First-principles data

With DFT-r2SCAN, we obtain for NbMoC2 [R-3m] a bulk modulus of 332 GPa.

With DFT-r2SCAN, we obtain for Ba3B17O4 [No. 31] a bulk modulus of 149 GPa.

With r2SCAN+U+rVV10, we obtain for MnCdGeO4 [No. 62] an energy above competing phases of 15 meV/atom.

With DFT-r2SCAN, we obtain for NiCo3Fe4 [No. 10] a net moment of 2.28 μB/atom.

Calculations on Fe2Co [I4/mmm] with DFT-r2SCAN yield a largest atomic moment of 2.94 μB, a magnetisation of 2.51 T, a size of the spin polarisation at Fermi level of 14 % and a lead of parallel spins over the best other order of 279 meV per magnetic atom. Experiment gives Fe2Co (phase not stated) a saturation magnetisation of 2.43 T (298 K, saturation induction, approximate composition).

Calculations on Cu12GeV4S16 [No. 160] with DFT-r2SCAN yield a bulk modulus of 47 GPa.

Calculations on Mn3Nb5 [No. 229] with DFT-r2SCAN (remark: the magnetic order is undecided) yield a largest atomic moment of 0.51 μB, a magnetisation of 0.06 T, a size of the spin polarisation at Fermi level of 6 % and a lead of parallel spins over the best other order of 3 meV per magnetic atom.

Calculations on FePd2Sb2 [P-6m2] with DFT-r2SCAN yield an energy of formation of -0.14 eV/atom.

Calculations on Cs2Ag4CdFe6F26 [R-3m] with DFT-r2SCAN yield an energy of formation of -2.37 eV/atom.

Calculations on VPtO2 [No. 6] with r2SCAN+U yield an energy of formation of -1.75 eV/atom.

Calculations on Ti4Cr2FeLi11O18 [No. 12] with r2SCAN+U yield a volume of 8.9 Å³/atom.

With r2SCAN+rVV10, we obtain for Pt3S2 [No. 58] a net moment of 0.00 μB/atom.